Compound	Symmetry	Case	Functional	Result
rhombohedral Sb2Te3	R-3m, no. 166	Nb_Sb center	r²SCAN+rVV10	Bader charge on Nb for defect charge state q = +2 1.39 e; Bader charge on Nb for defect charge state q = +1 1.30 e; Bader charge on Nb for defect charge state q = 0 1.19 e
ordered Ga0.125Al0.875N	Cm, no. 8	Nb_Al center, ordered alloy, Wyckoff position 4b, coordinated by 4 N at an average distance of 1.89 Å	r2SCAN meta-GGA	Bader charge on Nb for defect charge state q = +2 2.42 e; Bader charge on Nb for defect charge state q = +1 2.10 e; Bader charge on Nb for defect charge state q = 0 1.73 e; Bader charge on Nb for defect charge state q = -1 1.39 e
monoclinic As2Se3	P21/c, no. 14	Nb_As center, 4e site, 3-fold Se coordination, ⟨d⟩ = 2.43 Å	r²SCAN+rVV10	Bader charge on Nb for defect charge state q = +2 1.67 e; Bader charge on Nb for defect charge state q = +1 1.56 e; Bader charge on Nb for defect charge state q = 0 1.42 e; Bader charge on Nb for defect charge state q = -1 1.61 e; Bader charge on Nb for defect charge state q = -2 1.63 e